First-principles data

Fm-3m Al(100)/P-42_1m AgYTe2(001) stack | r2SCAN+rVV10 with HSE06 band edges (remark: this method failed a lab check: a barrier's change between two metals on one substrate) | Schottky barrier Φn 0.49 eV | Schottky barrier Φp 0.95 eV
Pm-3m LaPd3(111)/P-6m2 InSe(0001) | r2SCAN+rVV10 (remark: this method failed a lab check: work of separation) | interface separation energy 1.13 J m-2
interface between Ir(001) and YF3(001) | r2SCAN+rVV10 | separation between the metal and substrate slabs 2.14 Å
a-ZrO2 with a crystalline Pd overlayer, interfacial oxygen 4.5 nm⁻² | DFT (r2SCAN) (remark: a learned potential made the glass; this method failed its lab check) | Φm,eff 5.873 eV
P2_1/c ZrO2(110)/P2_12_12_1 BaSiO3(001) | r2SCAN+rVV10 | interface separation energy 1.25 J m-2 | minimum interfacial distance 2.20 Å | interfacial dipole energy 1.78 eV
Si(111)/SiO2 interface with interstitial H, graded model, 1.95×10¹⁴ per cm² | DFT (r2SCAN) (remark: another sort of site lies lower; energies inside the oxide are probably several eV too high; an idealized interface; this method failed its lab check) | ΔE (interstitial in Si bulk minus main interface site) 0.15 eV | energy difference, interfacial interstitial minus principal interface site 0.00 eV | interfacial substitutional (O site) energy offset from the main interface site -0.76 eV | relative energy of an interstitial in the bulk of SiO2 (main interface site as zero) 0.70 eV | energy change on moving the impurity from the main interface site to the O site in the bulk of SiO2 0.62 eV
Fm-3m CoSi2(110)/P-62m TaN(10-11) | r2SCAN+rVV10 | interface separation energy 3.18 J m-2 | minimum interfacial distance 1.76 Å | CPD 0.89 eV
a-Y0.8Ga0.2O1.5/4H-SiC | r2SCAN with hybrid band edges (remark: a learned potential made the glass; this method failed a lab check: barrier for electrons) | CBO (barrier for electrons) 0.037 eV
Pm-3m PrHg(100)/Fm-3m NiO(100) stack | r2SCAN+rVV10 with HSE06 band edges (remark: this method failed a lab check: a barrier's change between two metals on one substrate; 4f levels left out) | Schottky barrier Φn 2.41 eV | Schottky barrier Φp 2.22 eV
Pm-3m RuAl(110)/P4_2/mnm TiO2(110) | r2SCAN+rVV10 (remark: this method failed a lab check: work of separation) | interface separation energy 1.52 J m-2
I-42d CuPN2(101) on P4/nmm LaSF(001) | r2SCAN+rVV10 with HSE06 band edges | ΔEv (CuPN2 relative to LaSF) 0.46 eV | ΔEc (CuPN2 relative to LaSF) 1.39 eV
Cmcm AgCuS(001) on P-3m1 HfSe2(0001) | r2SCAN+rVV10 | interface separation energy 0.52 J m-2 | minimum interfacial distance 2.60 Å | interfacial dipole energy 0.06 eV